Simulation summary

[ωB97X-D3(BJ)] transition state of the gas-phase ligand exchange MoH2Cp2 + Al(N(CH3)2)3 → MoH(N(CH3)2)Cp2 + AlH(N(CH3)2)2, on the singlet potential energy surface: bond-forming Al···H distance = 1.62 Å, Mayer bond order of the forming Al-H bond = 0.76